1. (101) face of alpha-cristobalite SiO2 carrying 4.9 hydroxyls per square nanometre as single silanols, N atom (in C7H10HfN; bonded to 2 C and Hf; accepting an H bond from O) of the adsorbed product of the step O-Hf(C5H5)(NMe2)2* → O-Hf(C5H5)(NMeCH2)* + HNMe2 (earlier: HfCp(NMe2)3 binds at O-H and loses NMe2 as HNMe2), surface coverage 0.61 nm⁻²: r2SCAN+rVV10 (remark: the product may have lower forms) r(N-C) 1.45 angstrom, r(N-Hf) 2.06 angstrom, accepted H-bond length (H···acceptor, O donor) 1.58 angstrom, height h above the top non-H atom of the adsorbate-free slab 1.4 angstrom